Simulation summary

Within PBE+D3, ordered Sn0.25Si0.75C (P-43m) is found to have a calculated band gap of 1.88 eV.